{"formula": "amorphous InGaZnO₄", "case": "O atom (bonded to 1 Ga and 3 Zn; 3.43 Å from the defect) at interstitial H (charge -1; as H on metal; nearest metals Zn at 1.8 Å, In at 1.8 Å, In at 2.6 Å, In at 3.2 Å and Ga at 3.3 Å)", "xc": "r2SCAN meta-GGA", "remark": "such values missed their lab check; a learned potential made the glass; usually not the lowest form at this charge; includes a lasting rearrangement of the glass", "C_Q(¹⁷O) [MHz]": -3.32, "quadrupolar asymmetry parameter ηQ": 0.32}